Simulation summary

## Ir (Fm$\bar{3}$m), substitutional Ge (Ir site) at the 1/2⟨110⟩ dislocation of edge character, Burgers vector 1/2⟨110⟩, line along ⟨112⟩, glide plane (111), one defect per 9.4 Å of line
PBEsol results
shortest interatomic distance to Ge in the bulk crystal: 2.71 angstrom
Löwdin partial charge of Ge in bulk material: -0.38 e

## an extra Ge atom in fluorosilicate glass (SiOF) with 7% F, charge +1, mean over cells' lowest sites
r2SCAN results
remark: this method missed its lab check; the glass is a bond-switching model
shortest Ge–X distance (X = any atom): 2.16 angstrom

## W (Im$\bar{3}$m), substitutional Ge (W site) at the 1/2⟨111⟩ dislocation of edge character, Burgers vector 1/2⟨111⟩, line along ⟨112⟩, glide plane (110), one defect per 7.7 Å of line
PBEsol results
d$_{NN}$(Ge) at the dislocation core: 2.48 angstrom
q_Löwdin(Ge) at the dislocation core: -0.42 e
core-centre distance of the minimum-energy site: 0.9 angstrom
excess Voronoi cell volume at its preferred segregation site in the solute-free core: -2.8 %

## interstitial Ge atom in amorphous hydrogenated silicon nitride, a-SiN:H, containing 20 at.% H, charge +2, mean over cells' lowest sites
r2SCAN results
remark: this method missed its lab check; the glass is a bond-switching model; the guest binds to a flaw of the glass in some cells
shortest Ge–X distance (X = any atom): 1.90 angstrom

## single interstitial Ge atom in a-Si$_3$N$_4$, charge 0, mean over cells' lowest sites
r2SCAN results
remark: this method missed its lab check; a learned potential made the glass; the guest binds to a flaw of the glass in some cells
shortest Ge–X distance (X = any atom): 1.93 angstrom

## Ta (Im-3m), Ge on Ta's site at the 1/2⟨111⟩ screw dislocation, Burgers vector 1/2⟨111⟩, line along ⟨111⟩, one defect per 8.5 Å of line
PBEsol results
shortest interatomic distance to Ge in the bulk crystal: 2.83 angstrom
Löwdin partial charge of Ge in bulk material: -0.45 e